Calculated properties

H₄SnP₂F₂ [C2/m], -3% biaxial strain in the (001) plane
functional: PET-OMAD-S+D3(BJ) (machine-learned potential)
strain energy per atom: 5.080 meV atom⁻¹
avg. in-plane stress (+ = tension): -2.023 GPa

intermetallic La₂PtAl₃ [R-3m], at 2 GPa
functional: HSEsol
computed Eg: 0.00 eV